Computed values

CeNiB₄ (I4/mmm) was studied in DFT (r2SCAN), where its shear modulus of elasticity equals 156 GPa, its Young modulus equals 370 GPa, its Poisson ratio equals 0.19, its mass density equals 6.50 g/cc, its bulk modulus B equals 198 GPa and its universal elastic anisotropy index equals 0.08. Within r2SCAN+rVV10, TlCeAuSe₃ (Cmcm) is found to have an Au–Se nearest-neighbor distance of 2.56 Å, a Ce–Se nearest-neighbor distance of 2.88 Å and a Tl–Se nearest-neighbor distance of 3.29 Å.